## Br2 adsorbed on hydroxylated monoclinic HfO2(-111), with 2.3 terminal OH and 2.3 bridging OH per nm², coverage 0.76 per nm², intact
r2SCAN+rVV10 results
length of the shortest adsorbate-to-surface Br-Hf bond: 3.20 angstrom
shortest H···Br hydrogen-bond distance (surface O-H donor): 2.48 angstrom
largest Br-Br bond length change upon adsorption: 0.099 angstrom